revPBE predicts that YScAl2N4 (space group No. 119) (remark: doubtful: it includes the strain energy of another functional's geometry) has an excess enthalpy over a mechanical mixture of I4/mmm YSc3N4 and I4/mmm YAl3N4 of 11.37 meV per atom.

r2SCAN meta-GGA gives YSc2AlN4 (space group No. 119) (remark: doubtful: it includes the strain energy of another functional's geometry) an excess enthalpy over a mechanical mixture of I4/mmm YSc3N4 and I4/mmm YAl3N4 of 75.45 meV per atom.